| compound | space group | theory | remark | result |
|---|---|---|---|---|
| rhombohedral KPrTe$_2$(10-14) on a tetragonal SnO$_2$(100) substrate | - | r²SCAN+rVV10 | - | work of interfacial separation 1.01 J m⁻²; shortest interatomic distance across the interface 2.36 Å; interface dipole potential step ΔV -1.33 eV |
| Fd-3m La2Zr2O7(110) on P-4m2 Si3Ge(112) [diamond structure (110)] | - | r²SCAN+rVV10 with HSE06 band edges | - | valence band discontinuity ΔE$_v$ (positive if higher in La$_2$Zr$_2$O$_7$) -3.49 eV; conduction band discontinuity ΔE$_c$ (positive if higher in La$_2$Zr$_2$O$_7$) 1.24 eV |
| C2/m Zn2V2O7(110) on P63/mmc MoSe2(0001) | - | r²SCAN+rVV10 with HSE06 band edges | - | valence band discontinuity ΔE$_v$ (positive if higher in Zn$_2$V$_2$O$_7$) -2.98 eV; conduction band discontinuity ΔE$_c$ (positive if higher in Zn$_2$V$_2$O$_7$) -0.926 eV |
| P4/nmm AgLaOS(001) on Fm-3m NiO(100) | - | r²SCAN+rVV10 | - | work of interfacial separation 0.993 J m⁻²; shortest interatomic distance across the interface 2.37 Å; interface dipole potential step ΔV 0.263 eV |
| tetragonal Pt$_2$Si(112) on a C49 ZrSi$_2$(021) substrate | - | r²SCAN+rVV10 | - | work of interfacial separation 2.91 J m⁻²; shortest interatomic distance across the interface 2.34 Å; work function difference (Pt$_2$Si minus ZrSi$_2$) 0.453 eV |
| hexagonal InN(11-20) covered by NiAs-type RhTe(10-10) | - | r²SCAN+rVV10 with HSE06 band edges | this method failed a lab check: a barrier's change between two metals on one substrate | Schottky barrier Φ$_n$ -0.641 eV; Schottky barrier Φ$_p$ 1.33 eV |
| rhombohedral MgPdF$_6$(01-12)/rhombohedral LaAlO$_3$(10-11) interface, coincidence cell 2 | - | r²SCAN+rVV10 with HSE06 band edges | - | valence band discontinuity ΔE$_v$ (positive if higher in MgPdF$_6$) -1.65 eV; conduction band discontinuity ΔE$_c$ (positive if higher in MgPdF$_6$) -2.66 eV |
| orthorhombic BaCO$_3$(001)/cubic Si(110) interface, coincidence cell 3 | - | r²SCAN+rVV10 with HSE06 band edges | - | valence band discontinuity ΔE$_v$ (positive if higher in BaCO$_3$) -0.945 eV; conduction band discontinuity ΔE$_c$ (positive if higher in BaCO$_3$) 4.20 eV |
| Bi$_2$Te$_3$/SiH heterobilayer | - | r²SCAN+rVV10 with HSE06 band edges | - | conduction band discontinuity ΔE$_c$ (positive if higher in Bi$_2$Te$_3$) -2.36 eV |
| cubic MgS(100)/tetragonal PbTiO$_3$(100) interface | - | r²SCAN+rVV10 with HSE06 band edges | - | valence band discontinuity ΔE$_v$ (positive if higher in MgS) 0.672 eV; conduction band discontinuity ΔE$_c$ (positive if higher in MgS) 1.65 eV |
| 3C-Ag(111) on an orthorhombic perovskite GdGaO$_3$(100) substrate | - | r²SCAN+rVV10 | this method failed a lab check: work of separation | work of interfacial separation 0.967 J m⁻² |
| PdPt$_2$Si | Cmcm, no. 63 | r²SCAN | - | calculated bandgap 0.0 eV |
| Cmc21 Rb2S3(010) on Ibam Ba2ZnSb2(011) | - | r²SCAN+rVV10 | - | work of interfacial separation 0.776 J m⁻²; shortest interatomic distance across the interface 2.41 Å; interface dipole potential step ΔV -0.400 eV |
| rhombohedral Ba$_3$Nb$_2$O$_8$(01-15) covered by 3C-Ag(100), coincidence cell 4 | - | r²SCAN+rVV10 with HSE06 band edges | this method failed a lab check: a barrier's change between two metals on one substrate | Schottky barrier Φ$_n$ 2.03 eV; Schottky barrier Φ$_p$ 4.16 eV |
| Cd(10-10) contact to ML MoSSe (Se side down) | - | r²SCAN+rVV10 | - | vacuum-level shift ΔE$_{vac}$ upon sheet adsorption 0.857 eV |
| P63/mmc Na3P(0001) on P4mm BaTiO3(100) | - | r²SCAN+rVV10 | - | work of interfacial separation 1.37 J m⁻²; shortest interatomic distance across the interface 2.27 Å; interface dipole potential step ΔV -1.79 eV |
| ZrNCl/PtTeS heterobilayer | - | r²SCAN+rVV10 with HSE06 band edges | - | conduction band discontinuity ΔE$_c$ (positive if higher in ZrNCl) 0.766 eV |
| orthorhombic FeAl$_3$Si$_2$(001) on a tetragonal GeO$_2$(110) substrate | - | r²SCAN+rVV10 | this method failed a lab check: work of separation | work of interfacial separation 2.48 J m⁻² |
| hexagonal Al$_5$C$_3$N(0001)/tetragonal PbTiO$_3$(100) interface | - | r²SCAN+rVV10 with HSE06 band edges | - | valence band discontinuity ΔE$_v$ (positive if higher in Al$_5$C$_3$N) 1.28 eV; conduction band discontinuity ΔE$_c$ (positive if higher in Al$_5$C$_3$N) 0.725 eV |
| Ibam Ti6Ge5(110) on Pm-3m YZn(110) | - | r²SCAN+rVV10 | - | work of interfacial separation 2.49 J m⁻²; shortest interatomic distance across the interface 2.49 Å; work function difference (Ti$_6$Ge$_5$ minus YZn) 1.17 eV |
| trigonal MgAl$_2$C$_2$(0001) covered by cubic VN(100) | - | r²SCAN+rVV10 with HSE06 band edges | this method failed a lab check: a barrier's change between two metals on one substrate | Schottky barrier Φ$_n$ 1.76 eV; Schottky barrier Φ$_p$ 0.771 eV |
| cubic BaSe(100) on an orthorhombic PtF$_4$(010) substrate, coincidence cell 3 | - | r²SCAN+rVV10 | - | work of interfacial separation 1.40 J m⁻²; shortest interatomic distance across the interface 2.50 Å; interface dipole potential step ΔV -5.11 eV |
| Pt(100) contact to ML TiS$_3$ | - | r²SCAN+rVV10 with HSE06 band edges | the sheet didn't stay whole; this method failed a lab check: a barrier's change between two contacts, against spectra | Schottky barrier Φ$_n$ 0.128 eV; Schottky barrier Φ$_p$ 0.988 eV |
| tetragonal LuPO$_4$(110) on a trigonal BaSb$_2$O$_6$(11-20) substrate | - | r²SCAN+rVV10 | - | work of interfacial separation 1.16 J m⁻²; shortest interatomic distance across the interface 2.04 Å; interface dipole potential step ΔV 1.46 eV |
| tetragonal SrAu$_2$O$_4$(110) on a tetragonal ZnSiAs$_2$(110) substrate | - | r²SCAN+rVV10 | - | work of interfacial separation 1.98 J m⁻²; shortest interatomic distance across the interface 1.57 Å; interface dipole potential step ΔV 0.0515 eV |
| Fm-3m Ag(100) on Fd-3m MgIn2S4(100) | - | r²SCAN+rVV10 with HSE06 band edges | this method failed a lab check: a barrier's change between two metals on one substrate | Schottky barrier Φ$_n$ 0.317 eV; Schottky barrier Φ$_p$ 2.41 eV |
| face-centered cubic Au(111) on a rhombohedral La$_4$Ti$_3$O$_{12}$(0001) substrate | - | r²SCAN+rVV10 | this method failed a lab check: work of separation | work of interfacial separation 0.739 J m⁻² |
| cubic SrZrO$_3$(110) on a tetragonal CuGaS$_2$(110) substrate | - | r²SCAN+rVV10 | - | work of interfacial separation 1.16 J m⁻²; shortest interatomic distance across the interface 1.83 Å; interface dipole potential step ΔV -0.945 eV |
| cubic Ca(110) on an orthorhombic Si$_2$CN$_4$(100) substrate | - | r²SCAN+rVV10 | this method failed a lab check: work of separation | work of interfacial separation 1.89 J m⁻² |
| WSeTe/CdI$_2$ heterobilayer | - | HSE06 with r²SCAN's spin-orbit shift | - | calculated E$_g$(CdI$_2$) 3.12 eV; calculated E$_g$(WSeTe) 1.49 eV |
| orthorhombic TlF$_3$(101) on a rhombohedral KLuS$_2$(0001) substrate, coincidence cell 2 | - | r²SCAN+rVV10 | - | work of interfacial separation 1.12 J m⁻²; shortest interatomic distance across the interface 2.54 Å; interface dipole potential step ΔV 5.04 eV |
| Zn(0001) on Al$_2$O$_3$(0001) (corundum type) | - | r²SCAN+rVV10 with HSE06 band edges | - | Schottky barrier Φ$_n$ 5.14 eV |